Calculated properties

Crystal  Symmetry  Case  Theory  Remark  Result
HfVNi2Ge2  Pmm2  1 + 1 superlattice  GGA-PBEsol  doubtful: two programs disagree under PBEsol  imaginary refractive index (589 nm) 2.836
C15 NbCr₂  -  -  GGA-PBEsol  doubtful: two programs disagree under PBEsol  imaginary refractive index (589 nm) 4.822
W3Sn  Pm-3n  -  r²SCAN  doubtful: two programs disagree under PBEsol  imaginary refractive index (589 nm) 3.087
Cr₄Ga  I4/m  -  GGA-PBEsol  doubtful: two programs disagree under PBEsol  imaginary refractive index (589 nm) 4.082
Nb2Pd  I4/mcm  -  r²SCAN  doubtful: two programs disagree under PBEsol  imaginary refractive index (589 nm) 4.213
Ni₄Si  Cmmm  -  GGA-PBEsol  doubtful: two programs disagree under PBEsol  imaginary refractive index (589 nm) 3.385
TaWCo₈Cu₂  P4̄m2  periodic 1/1 multilayer  r²SCAN  doubtful: two programs disagree under PBEsol  imaginary refractive index (589 nm) 3.870; imaginary refractive index (193 nm) 2.358
BaSrCd₂Bi₂H₂  P4mm  periodic 1/1 multilayer  mTASK  doubtful  imaginary refractive index (589 nm) 0.103
Ta₃Al  Cmcm  -  r²SCAN  doubtful: two programs disagree under PBEsol  imaginary refractive index (589 nm) 3.335; imaginary refractive index (193 nm) 2.284
TaNbPd  P4/mbm  1 + 1 superlattice  SCAN  doubtful  imaginary refractive index (589 nm) 3.981